Computed values

* UMo₄C₄ (space group #87): SevenNet-l3i5 (machine-learned potential) (remark: without LO-TO splitting) highest Γ-point phonon frequency 630 cm^-1
* LaIrSbO₆ (space group #149), (0001) in-plane biaxial strain of -4.5%: MACE-MPA-0 (machine-learned potential) average volume per atom 13.7 Å³ per atom